Computed values

PBE gives niobium [Im-3m, No. 229] a DOS within ~0.2 eV of E_F of 1.550 states/eV per atom and an average electron speed at the Fermi level of 5.507 10⁵ m/s. RPBE+D3 gives fluorite-type purple plague a DOS within ~0.2 eV of E_F of 0.302 states/eV per atom and an average electron speed at the Fermi level of 10.95 10⁵ m/s. LDA (VWN) gives Ta2NbN3 [P-62m, No. 189] a DOS within ~0.2 eV of E_F of 0.128 states/eV per atom. r2SCAN predicts that 4H-gold [P6_3/mmc, No. 194] has a DOS within ~0.2 eV of E_F of 0.277 states/eV per atom, an average electron speed at the Fermi level of 13.97 10⁵ m/s, a shear modulus (VRH average) of 20.46 GPa, a Hill Young's modulus E_H of 58.77 GPa, an elastic modulus C11 of 190.5 GPa and an elastic modulus C12 of 147.4 GPa. Experimentally, Au (Fm-3m) has a shear modulus of 27 GPa (polycrystal, pure, annealed). Experimentally, Au (fcc, Fm-3m) has a Young's modulus of 74.5 GPa.